{"formula": "Pca2₁ HfO2 with 18.8% Eu on cation sites, compensated by vacancies on 4.69% of O sites", "case": "stress-free, one quasi-random Hf26Eu6O61 cell, single domain, axis 1 the long one and 3 along the polarization as counted from fluorite", "xc": "PBEsol", "remark": "not checked against measurements; the polar phase is strongly distorted; a more distorted form of the stress-free polar phase is lower; functionals disagree widely", "piezoelectric strain constant d33 [pm/V]": -4.1, "piezoelectric strain coefficient d33,f of a laterally clamped film, along c [pm/V]": -3.29}
{"formula": "wurtzite ZnS doped with 33.3% Cd on the cation sites", "case": "stress-free, one quasi-random Zn32Cd16S48 cell, single domain", "xc": "r2SCAN+rVV10", "remark": "not checked against measurements", "piezoelectric strain constant d33 [pm/V]": 4.5, "piezoelectric strain constant d31 [pm/V]": -2.6, "piezoelectric strain constant d15 [pm/V]": -7.6, "piezoelectric strain coefficient d33,f of a laterally clamped film, along c [pm/V]": 2.58}